HSE06 run on Na8Au2Te5Cl30 (space group P-1) finished: calculated band-gap energy = 2.6 eV
r2SCAN+U run on Ti2Ta2O9 (space group Cmmm, #65) finished: calculated band-gap energy = 2.2 eV
r2SCAN run on CaMg3Pt2Ga2 (space group P3m1, #156) finished: calculated band-gap energy = 0.0 eV
r2SCAN run on CsSr2Au3 (space group Cmcm, #63) finished: calculated band-gap energy = 0.0 eV
r2SCANh run on KZn5V5O17(SO4) (space group P1, #1) finished: calculated band-gap energy = 3.8 eV
r2SCAN run on NaZr2N3 (space group Immm, #71) finished: calculated band-gap energy = 1.2 eV
r2SCAN run on LaCo4AlO3N (space group P4mm, #99) finished: calculated band-gap energy = 0.0 eV
r2SCANh run on RaCa7W8O32 (space group P1) finished: calculated band-gap energy = 5.6 eV
HSE06 run on ThSn2O6 (space group C2/m) finished: calculated band-gap energy = 4.6 eV
HSE06 run on RuSeS (space group P213, #198) finished: calculated band-gap energy = 1.4 eV
HSE06 run on HfAl4C4 (space group P-3m1) finished: calculated band-gap energy = 0.5 eV
HSE06 run on ZnInBr3 (space group Pnma, #62) finished: calculated band-gap energy = 2.3 eV